Calculated properties

compound & symmetry & functional & remark & calculated energy gap [eV] \\
\hline
LiAgO2 & P42/mmc & DFT-HSE06 & - & 2.12 \\
Li$_4$SmEr$_3$Se$_8$ & R$\bar{3}$m & DFT-HSE06 & 4f levels left out & 2.35 \\